PtWO4 in Cmmm was studied in r2SCAN+U, where its density equals 8.32 g/cm³, its energy above competing phases equals 254 meV/atom and its states at Fermi level equals 0.14 per eV per atom.